First-principles data

Co₂NiAl [I4/mmm] was studied in DFT-PBE, where its DOS near EF (about ±0.2 eV) equals 1.214 states/eV per atom, its mean magnitude of the group velocity on the Fermi surface equals 2.223 10⁵ m/s, its near-EF spin polarization equals -69.47 % and its largest local magnetic moment (spin contribution) equals 1.278 μ_B.

Within DFT-PBE, the NbNiAl₂ (100) surface [I4̄m2] (5.7 Å film) is found to have a DOS near EF (about ±0.2 eV) of 0.728 states/eV per atom.

A (111) film of Au (about 12 Å thick, with Pd for the outermost Au) was studied in DFT-PBEsol (remark: doubtful), where its DOS near EF (about ±0.2 eV) equals 0.585 states/eV per atom.

A nanosheet of VSe₂ [P3̄m1] (5 layers) was studied in rev-vdW-DF2, where its DOS near EF (about ±0.2 eV) equals 0.799 states/eV per atom.

Within DFT-PBE, the TaVC₂ (110) surface [P4/mmm] (10.8 Å film) is found to have a DOS near EF (about ±0.2 eV) of 0.532 states/eV per atom.

Within DFT (LDA), MnFe [P4/mmm] (remark: doubtful) is found to have a DOS near EF (about ±0.2 eV) of 1.502 states/eV per atom and a mean magnitude of the group velocity on the Fermi surface of 3.253 10⁵ m/s.

Within DFT-r2SCAN, the MnP (001) surface [Pnma] (11.6 Å film) is found to have a DOS near EF (about ±0.2 eV) of 0.589 states/eV per atom, a near-EF spin polarization of -16.74 % and a largest local magnetic moment (spin contribution) of 2.510 μ_B.

Within WC, AgCu [R3̄m] is found to have a DOS near EF (about ±0.2 eV) of 0.277 states/eV per atom and a mean magnitude of the group velocity on the Fermi surface of 12.63 10⁵ m/s.

Within DFT-r2SCAN, the FeSi-type CrSi (001) surface (6.8 Å film) (remark: doubtful) is found to have a DOS near EF (about ±0.2 eV) of 0.821 states/eV per atom.

Within DFT (LDA), a (001) slab of PbS (about 12 Å thick, with Hg for the outermost Pb) is found to have a DOS near EF (about ±0.2 eV) of 0.497 states/eV per atom.

The (111) surface of VPt3 [Pm-3m] (6.8 Å film) was studied in DFT-PBEsol, where its DOS near EF (about ±0.2 eV) equals 1.349 states/eV per atom, its near-EF spin polarization equals 47.86 % and its largest local magnetic moment (spin contribution) equals 1.427 μ_B.

Within RPBE, the CrFe₂ (101̄0) surface [P3̄m1] (13.7 Å film) (remark: doubtful) is found to have a DOS near EF (about ±0.2 eV) of 1.022 states/eV per atom, a near-EF spin polarization of 9.68 % and a largest local magnetic moment (spin contribution) of 2.355 μ_B.

Within BLYP, the (100) surface of CoNiAl2 [Pmma] (8.1 Å film) is found to have a DOS near EF (about ±0.2 eV) of 0.454 states/eV per atom.

Within DFT-PBE, the omega-phase Hf (0001) surface (16.2 Å film) is found to have a DOS near EF (about ±0.2 eV) of 0.730 states/eV per atom.

A (112̄0) slab of MoC (about 7 Å thick, with P for the outermost C) was studied in DFT-r2SCAN, where its DOS near EF (about ±0.2 eV) equals 0.531 states/eV per atom.

the Ni (111) surface [Fm3̄m] (18.0 Å film) was studied in DFT-PBE, where its DOS near EF (about ±0.2 eV) equals 1.664 states/eV per atom, its near-EF spin polarization equals -80.09 % and its largest local magnetic moment (spin contribution) equals 0.721 μ_B.

FeMoSi₂ [P2₁] was studied in vdW-DF-C09, where its DOS near EF (about ±0.2 eV) equals 0.786 states/eV per atom, its near-EF spin polarization equals 3.48 % and its largest local magnetic moment (spin contribution) equals 0.263 μ_B.

Within DFT (LDA), a nanosheet of 1T-TiSe₂ (4 layers) is found to have a DOS near EF (about ±0.2 eV) of 0.321 states/eV per atom.

MoRuN₂ [Pnnm] was studied in DFT (LDA), where its DOS near EF (about ±0.2 eV) equals 0.776 states/eV per atom.

Within vdW-DF-cx, the TaW (010) surface [Cmmm] (6.9 Å film) is found to have a DOS near EF (about ±0.2 eV) of 0.898 states/eV per atom.

the Hf₂VRh (110) surface [P4/mmm] (9.1 Å film) was studied in DFT-PBEsol, where its DOS near EF (about ±0.2 eV) equals 1.060 states/eV per atom.

the ordered In₀.₅Ga₀.₅P (112̄0) surface [R3̄m] (3.7 Å film) was studied in DFT-r2SCAN, where its DOS near EF (about ±0.2 eV) equals 0.142 states/eV per atom.

Within DFT-PBE, a (010) slab of TiSi (about 8 Å thick, with W for the outermost Ti) is found to have a DOS near EF (about ±0.2 eV) of 0.684 states/eV per atom.

the AgInCuSn (100) surface [Pmn2₁] (6.2 Å film) was studied in PBEsol+D3(BJ) (remark: doubtful), where its DOS near EF (about ±0.2 eV) equals 0.445 states/eV per atom.